crystal  system  functional  remark  Hf 4f7/2 XPS peak position on a binding-energy scale zeroed at the adsorbate-free surface's vacuum level and calibrated with one measured line [eV]
pristine monoclinic HfO2(-111)  surface Hf atom (bonded to 6 O, and to F of the adsorbate; 1.3 Å below the adsorbate-free surface's top heavy atom; one of 2 alike) beside reacted SiF4 (split into F3Si (on Hf and O) and F (on Hf)), areal coverage of 0.76 per square nanometer  PBEsol ΔSCF on r2SCAN+rVV10 geometries  its lab check passed, but had no case like this; its calibration, in a metal, may not carry over; other products may be lower; less sure for a transition metal in a compound  21.34